Calculated properties

NaTaSO2 in P4/mmm
functional: DFT (LDA)
remark: doubtful
mean electronic relative permittivity: 8.926
long-wavelength refractive index (mean over directions): 2.988

NaH in Fm-3m, no. 225, under biaxial strain of -1% in the (001) plane
functional: AM05
mean electronic relative permittivity: 3.218
long-wavelength refractive index (mean over directions): 1.794
birefringence (extraordinary less ordinary index): 0.009
expt.: unstrained NaH (Fm-3m): refractive index = 1.47 (at 589 nm, 298 K)

Zn3MgO4 in Amm2, no. 38, -1% axial strain in the [010] direction
functional: DFT-PBE
remark: doubtful
mean electronic relative permittivity: 4.186
long-wavelength refractive index (mean over directions): 2.046

anti-K2NiF4-type Ca4Sb2O
functional: DFT-PBEsol
remark: doubtful
mean electronic relative permittivity: 10.01
long-wavelength refractive index (mean over directions): 3.164

MoWS4 in P-6m2, no. 187
functional: DFT (LDA)
mean electronic relative permittivity: 12.33

In3AlP4 in P-43m, no. 215
functional: DFT-PBEsol
remark: doubtful
mean electronic relative permittivity: 10.32
long-wavelength refractive index (mean over directions): 3.212

HgCdBr4 in P-4m2, no. 115
functional: PBE+D3(BJ)
mean electronic relative permittivity: 4.313

AlGa2ScN4 in P-42m, no. 111
functional: DFT (LDA)
mean electronic relative permittivity: 5.985